With optB88-vdW//rev-vdW-DF2, we obtain for the reaction Ir(EtCp)(cod)* + O* → Ir(cyclo[CCH2CH2CHCHCH2CH2CH])(EtCp)* + OH* on Ir(100) (cod: 1,5-cyclooctadiene) (remark: this method puts whole depositions too far uphill; an adsorbate's ring lies on the surface, and has nearly left its metal) a reaction energy with each species adsorbed separately of -3.29 eV.
Calculations on the reaction 2 Cu(s) + Cu(P(CH3)3)(acac)(g) → Cu3P(s) + 3 C(s) + CO2(g) + 4 CH4(g) (acac: acetylacetonate) with r²SCAN+rVV10//rev-vdW-DF2 (remark: this method missed its lab check, putting depositions too far uphill) yield a reaction energy (electronic) of -2.42 eV, a reaction free energy ΔG(T = 200 °C, p_i = 1 bar for each gas) of -5.05 eV, a reaction free energy ΔG(T = 300 °C, p_i = 1 bar for each gas) of -5.55 eV and a reaction free energy ΔG(T = 400 °C, p_i = 1 bar for each gas) of -6.03 eV.
Calculations on the reaction AlCl3* → AlCl2* + Cl* on Al/Sc-terminated Al3Sc(111) precovered with 2.5 (MeCp) per nm² (simulation cell of 2.03 nm² in the surface plane) with harmonic transition-state theory on r²SCAN+rVV10//rev-vdW-DF2 (remark: the same calculation in rev-vdW-DF2 missed its lab check on clean surfaces' barriers; the surface itself rearranges; the layer rearranges into a higher form than its reference, and a lower one may exist; an adsorbed state may be short-lived; it may split as it lands; the saddle has no imaginary mode on a rigid slab; may include a further rebuilding of the surface; may be too fast, as any rise to the separated fragments isn't counted) yield a 200 °C forward rate constant, log10(k/s⁻¹) of 11.8, a 300 °C forward rate constant, log10(k/s⁻¹) of 11.9 and a 400 °C forward rate constant, log10(k/s⁻¹) of 11.9.
With r2SCAN, we obtain for a Ga atom (bonded to 5 O; 2.93 Å from the defect) at interstitial H (charge +1; as a hydroxyl; nearest metals Ga at 2.5 Å, In at 2.6 Å, Ga at 2.6 Å, In at 2.7 Å and In at 2.8 Å) in amorphous In-Ga-Zn oxide (In:Ga:Zn = 3:2:1) (remark: not checked against measurements; a learned potential made the glass; without the cell's charged background, about 0.2 eV higher per unit of positive charge; with the core hole its sign may differ) an initial-state gallium 1s core-electron binding energy minus its mean value in the film without defects of -0.08 eV and an initial-state gallium 1s core-electron binding energy minus that of the same atom without the defect of -0.06 eV.
Calculations on the bound N–vacancy pair, with the vacancy on the C site, in Ta2AlC (space group P6_3/mmc, #194) (nitrogen with 6 Ta in its first coordination shell) with PBEsol on rescaled r²SCAN geometries (remark: not checked against measurements) yield an interstitial N–vacancy binding energy without zero-point correction (positive = attractive) of 1.34 eV and a trapping energy of interstitial nitrogen at the vacancy (positive if trapping is favourable, including r2SCAN zero-point energy) of 1.35 eV.
Calculations on the reaction Y* + 3 HCl(g) + 2 NH3(g) → Y vacancy holding 3 H + YCl3(NH3)2(g) at a top Y atom (originally bonded to 5 O) on clean Y2O3(111), bixbyite (D5_3) structure (lateral cell area of 1.94 nm²) with RPBE//r²SCAN+rVV10 (remark: not checked against measurements) yield an overall reaction energy, normalized per atom removed of -2.82 eV.
Calculations on the surface reaction CH3CH2I(ads) → CH2CH2I(ads) + H(ads) on Mo(110) precovered with 2.3 ethylcyclopentadienyl groups per nm² (simulation cell of 1.75 nm² in the surface plane) with harmonic transition-state theory on optB88-vdW//rev-vdW-DF2 (remark: the same calculation in rev-vdW-DF2 missed its lab check on clean surfaces' barriers; the path may rise further; only an estimate, as no saddle converged; may be too fast, as any rise to the separated fragments isn't counted; a reactant or product has no intact minimum; further bonds break past the saddle) yield a 200 °C forward rate constant, log10(k/s⁻¹) of 8.9, a 300 °C forward rate constant, log10(k/s⁻¹) of 9.4 and a 400 °C forward rate constant, log10(k/s⁻¹) of 9.8.
With r²SCAN ΔSCF, we obtain for a Ga atom (with a share of the trapped electrons; neighbours O at 1.86, 1.88 and 1.98 Å; nearest metal Ga at 2.38 Å; 1.7 Å from the defect) at an O vacancy with one H 3.9 Å away (charge -1; as H on metal; the missing O was bonded to 2 Ga and 2 Zn; the metals nearest to the vacant site are Ga at 1.4 Å, Ga at 1.7 Å, Ga at 2.1 Å, Ga at 3.0 Å and Ga at 3.6 Å) in amorphous oxide of Ga and Zn in the atomic ratio 5:1 (remark: not checked against measurements; a learned potential made the glass; metals trap two of the electrons; without the cell's charged background, about 0.2 eV higher per unit of positive charge) a Ga 2p binding energy relative to the average for gallium in the defect-free film of -0.50 eV.
Calculations on interstitial oxygen near the interface between amorphous Al2O3 and the underlying amorphous InGaZnO4 (d = 4.4 Å from interface 1 into a-InGaZnO4, bonding: 2 O (q = +2), 2 Ga + 1 Zn (q = -2), E_F = VBM of a-InGaZnO4, reference: molecular O2) with HISS (remark: one site in one model; includes a wider rearrangement of the stack; the defect moves or rebonds away from this site; not converged with the cell's size; not checked against measurements) yield a ΔE_f, charge state -2 of 4.90 eV.
Calculations on calcium incorporated on the aluminum sublattice neighboring silicon incorporated on the aluminum sublattice (Ca_Al–Si_Al) in w-aluminum nitride (lowest formation energy configuration for each q) with r2SCAN (remark: the spin is unsure; the pair may not be bound; not checked against measurements) yield a P_min (q = +2, E_F at VBM), lowest principal value of the elastic dipole tensor P_ij (P > 0 for expansion) of 5.2 eV, a middle principal elastic dipole moment at charge +2, Fermi level at VBM (sign convention: positive expands the crystal) of 8.9 eV and a most positive principal value of the elastic dipole tensor for charge state +2, Fermi level pinned at the VBM (positive for an expansive defect) of 20.8 eV.
With PBEsol, we obtain for the band of the C-H stretch of CH bonded to two C and Co (5 modes per cell) at the reacting site after the step CoCp(CO)2 → Co(C5H5)(CO)* + CO* on Ru(0001) with no preadsorbed species (lateral cell size 1.0 nm²) (remark: not checked against measurements; the product may have lower forms) an IR intensity per cell from the dynamic dipole normal to the surface of 0.3 km/mol.
With r²SCAN+rVV10, we obtain for the band of the symmetric W-F stretch of F bonded to W (one mode per cell) at the reacting site after the step O-WF5* + H2O → O-WF4(OH)* + HF (earlier: WF6 binds at O-H and loses F as HF) on amorphous InGaZnO4 with 6.9 OH/nm² (lateral cell size 1.2 nm²) (remark: not checked against measurements; one small patch, and a learned potential made the glass; the product may have lower forms) an IR intensity per cell from the dynamic dipole normal to the surface of 45 km/mol.
Calculations on C2H2(a) → 2 CH(a) over Rh(100) with optB88-vdW//rev-vdW-DF2 (remark: not checked against measurements) yield a reaction energy with each species adsorbed separately of -0.41 eV.
Calculations on CoSi2 grown by thermal ALD on Si-terminated CoSi2(111) with the pulse sequence Co(iPr-amd)2 → SiHCl3 → H2 (doses: 10 Pa for 2 s then 100 Pa for 10 s then 100 Pa for 10 s, with 5 s purges, iPr-amd: N,N'-diisopropylacetamidinate) with a mean-field microkinetic model on rev-vdW-DF2 (worse than guessing on published processes) (remark: this model missed its lab check; growth from the precursor alone may be false; the precursor already loosens a ligand as it lands; the model has no sink for the precursor's carbon, so any that stays limits growth; saturation is unsure, as dense layers rebuild the surface; self-limited growth, off the film's composition, with solid Si3N4 favoured; not yet steady; growth that counts as self-limited may still rise with the dose) yield a net Co GPC at 300 °C of 3.5 atoms/nm² and a net Si GPC at 300 °C of 3.2 atoms/nm².
Calculations on O3 adsorbed on GaAs(110) carrying a single OH on every top-layer Ga and a single H on every top-layer As (coverage 0.74 × 10¹⁴ cm⁻², molecular state) with RPBE-D3//r²SCAN+rVV10 (remark: not checked against measurements; the surface is metastable, as it has a lower form; at best metastable, as a reacted form is lower in r2SCAN+rVV10; a bond of the surface opens) yield an E_slab+ads − E_slab − E_ads,free of -1.38 eV.
Calculations on an O atom (bonded to 1 In and 3 Zn; 3.25 Å from the defect) at an O vacancy with one H 3.4 Å away (charge -1; as H on metal; the missing O was bonded to 4 Zn; the metals nearest to the vacant site are In at 1.8 Å, Zn at 1.9 Å, Zn at 1.9 Å, Zn at 2.7 Å and Zn at 3.1 Å) in amorphous oxide of In and Zn in the atomic ratio 1:3 with HSE06 on r²SCAN geometries (remark: such values missed their lab check; a learned potential made the glass; it may ionize in a larger cell; metals trap two of the electrons, and in HSE06 such forms are almost never as stable as charge +1) yield a ¹⁷O NMR quadrupolar coupling parameter C_Q of -1.98 MHz.
With rev-vdW-DF2, we obtain for AlHCl2 on Al/Ru-terminated RuAl(110) (remark: this method missed its lab check on binding energies; some starts fell apart, so it may be short-lived) an adsorption free energy in the harmonic approximation at 200 °C and 10 Pa of -1.65 eV, an adsorption free energy in the harmonic approximation at 300 °C and 10 Pa of -1.40 eV and an adsorption free energy in the harmonic approximation at 400 °C and 10 Pa of -1.15 eV.
Calculations on a Ga atom (in CH4GaO; bonded to O and C, and to 2 O of the surface) of the adsorbed product of the step O-GaMe2* + H2O → O-GaMe(OH)* + CH4 (earlier: GaMe3 binds at O-H and loses Me as CH4) on hydroxylated rutile SnO2(110) with terminal OH groups at 4.7 per nm² and bridging OH groups at 4.7 per nm² (at a coverage of 0.78/nm²) with HSE06 ΔSCF on r²SCAN+rVV10 geometries (remark: not checked against measurements; the product may have lower forms) yield a chemical shift of the Ga 2p3/2 binding energy referenced to Ga bonded to 3 C in trimethylgallium (TMG) vapor of -0.19 eV.
Calculations on the aqueous cleavage of the Si-Si bond of SiH2(NH2)-SiH3 (a cluster model of silicon-rich nitride) by HF2⁻ (3 extra explicit H2O, [etchant] = 1 M, associative pathway) with DLPNO-CCSD(T)/CBS//B3LYP-D4 plus ωB97M-V/SMD solvation (remark: this method missed its lab check) yield a Gibbs energy change ΔG for forming the prereaction complex from the separated reactants at 25 °C of 35.6 kJ/mol, a G_rel of the 1st TS (forming Si–F bond, 25 °C, zero at separated reactants) of 46.8 kJ/mol, a Gibbs energy change from the separated reactants to the first intermediate (adduct) at 25 °C of -18.4 kJ/mol, a G(TS2) − ΣG(isolated reactants) for the Si–F bond-forming step at 25 °C of 12.9 kJ/mol, a ΔG of the second intermediate vs. separated reactants (adduct, 25 °C) of -13.4 kJ/mol and a ΔG(TS3) vs. separated reactants, Si–Si bond breaking, T = 25 °C of 16.6 kJ/mol.
Calculations on the reaction Hf(NH)I* + H* → Hf(NH)* + HI* on Hf/N-terminated HfN(100) with harmonic transition-state theory on optB88-vdW//rev-vdW-DF2 (remark: the same calculation in rev-vdW-DF2 missed its lab check on barriers; freeing the products takes more than this barrier; probably too high; only an estimate, as no saddle converged; a reactant or product has no intact minimum) yield a base-10 logarithm of the per-site forward rate constant in s⁻¹ at 200 °C and unit coverages of -20.9, a base-10 logarithm of the per-site forward rate constant in s⁻¹ at 300 °C and unit coverages of -14.7 and a base-10 logarithm of the per-site forward rate constant in s⁻¹ at 400 °C and unit coverages of -10.3.
Calculations on the reaction ZnEt2 → ZnEt* + Et* (dissociative adsorption) on bare Cu2O(111) (periodic cell with a 1.24 nm² cross section) with r²SCAN+rVV10 (remark: the reference surface relaxed to a lower form; charges from the smooth valence density) yield a Bader partial charge q of the Cu reaction center in the transition state of 0.45 e, a Bader partial charge q of the O reaction center in the transition state of -1.12 e, a Bader partial charge q of the Zn reaction center in the transition state of 0.89 e and a Bader partial charge q of the C reaction center in the transition state of -0.46 e.
Calculations on an O atom (neighbours Ga at 1.87 Å (which has 5 O), Ga at 1.90 Å (5 O), Ga at 2.09 Å (4 O), Ga at 2.11 Å (5 O); 2.28 Å from the defect) at an O vacancy holding one H (charge 0; as H on metal; the missing O was bonded to 3 Ga; nearest metals Ga at 1.6 Å, Ga at 1.8 Å, Ga at 2.3 Å, Ga at 3.3 Å and Ga at 3.7 Å) in Ga2O3 in the amorphous phase with LAK on r²SCAN geometries (remark: a learned potential made the glass; this form is never the stable one in HSE06) yield a local s spin magnetization inside the PAW sphere of 0.012 electrons and an α minus β p-electron population in the atom's PAW sphere of 0.061 electrons.
With r²SCAN+rVV10, we obtain for the reaction GaH(g) + H* → GaH2* (insertion in a surface bond) at a surface In atom on InN(0001) with adsorbed H (three-quarters of the surface atoms H-terminated, A = 1.30 nm² per cell) a Ga-In distance in the product between the atoms that were meant to bond of 2.92 Å.
Calculations on the first transition state in the aqueous cleavage of the B-N bond of B(NH2)2-NHB(NH2)2 (a cluster model of boron nitride) by water (3 further explicit waters, in pure water, associative path; at this point: B-O forms) with B3LYP-D4/C-PCM yield a B-N bond distance (bond to the leaving group) of 1.435 Å, an imag. freq. (abs. value) of 218 1/cm, a bond-forming B–O distance of 2.304 Å and a ∠(incoming group···central atom–leaving group) of 101 °.